Simulation summary

With DFT-LDA, we obtain for cristobalite-type boron phosphate (space group I-4) (remark: doubtful) a hole mass (harmonic mean over directions) of 3.481 m_e. With DFT (PBEsol), we obtain for cubic rubidium sulfide (+0.8% (001) biaxial strain) (remark: doubtful) a hole mass (harmonic mean over directions) of 2.505 m_e. Calculations on AlBPSb (space group P3m1) with DFT (PBEsol) yield a hole mass (harmonic mean over directions) of 0.276 m_e, a shear modulus (Hill average) of 58.71 GPa, a Young's modulus (Hill average) of 144.9 GPa, an elastic constant C11 of 181.7 GPa and an elastic constant C12 of 49.05 GPa. Calculations on BeHgS2 (space group R3m) (+2.4% uniaxial strain along [0001]) with LAK yield a hole mass (harmonic mean over directions) of 0.433 m_e, an energy relative to the unstrained cell of 5.029 meV/atom and a uniaxial stress, positive in tension of 3.359 GPa. With DFT (PBE), we obtain for rutile tin dioxide (pressure: 4 GPa) a hole mass (harmonic mean over directions) of 1.419 m_e. With DFT (PBEsol), we obtain for ZrPtGe (space group F-43m) a hole mass (harmonic mean over directions) of 0.393 m_e, a shear modulus (Hill average) of 65.09 GPa, a Young's modulus (Hill average) of 171.9 GPa, an elastic constant C11 of 224.8 GPa and an elastic constant C12 of 127.2 GPa. With DFT (PBE), we obtain for Ca3MgS4 (space group Pm-3m) a hole mass (harmonic mean over directions) of 0.474 m_e and an energy of mixing from CaS and MgS in the Fm-3m structure of 50.27 meV/atom. With DFT (PBE), we obtain for rock-salt strontium selenide (space group Fm-3m) (uniaxial ε_[110] = -2.4%, ε⊥ = 0) a hole mass (harmonic mean over directions) of 0.414 m_e. With DFT (PBEsol), we obtain for cesium auride (space group Pm-3m) (under uniaxial strain of -1.2% in the [001] direction) a hole mass (harmonic mean over directions) of 0.135 m_e, an energy relative to the unstrained cell of 0.249 meV/atom and a uniaxial stress, positive in tension of -0.172 GPa. Calculations on delafossite CuRhO2 (space group R-3m) with rSCAN yield a hole mass (harmonic mean over directions) of 2.078 m_e. Calculations on Ruddlesden-Popper strontium orthotitanate with DFT (PBE) yield a hole mass (harmonic mean over directions) of 1.492 m_e. With TASK, we obtain for sodium indate (space group R-3m) (remark: doubtful) a hole mass (harmonic mean over directions) of 1.600 m_e.